DFT results

[the study of a defect (r2SCAN+rVV10, against HSE06's band edges)] CdBe₄Te₅ (Pmn2₁), interstitial H: defect's formation energy in mid-gap, under the growth that favours it = 1.42 eV
[r2SCAN] MnRuIrSi (F4̄3m): bulk modulus = 261 GPa
[r2SCAN] SnSiS4 (I-4): density = 2.98 g/cm³, energy above competing phases = 33 meV/atom, cohesive energy = 3.88 eV/atom
[r2SCAN+rVV10] KScSnS3 (P21/m): magnetic moment = 0.00 μB/atom
[LDA] Hf₅In₇Ga₅Sn₃ (F222): bulk modulus = 103 GPa
[r2SCAN] LaYO₂ (C2/m): theoretical band gap = 0.00 eV
[r2SCAN] Ir3AsP (I4/mmm): volume = 17.2 Å³/atom
[r2SCAN] FePd₈ (I4/mmm): theoretical band gap = 0.00 eV